Simulation summary

trigonal Si$_{4}$Ge$_{3}$Sn (space group P3m1), neutral vacant Si site (VSi) (next to 1 Ge and 3 Si), vs. pure elements, 32 atoms/cell / PET-MAD-S 1.6 (machine-learned potential) / formation energy E$_{f}$: 1.1 eV
dhcp Co (space group P63/mmc), (0001) surface, 6.0 Å film / DFT-r2SCAN / average DOS within approximately ±0.2 eV of the Fermi level: 1.014 states/eV per atom / spin polarization P close to the Fermi level: -74.34 % / highest spin moment of any atom: 1.917 μB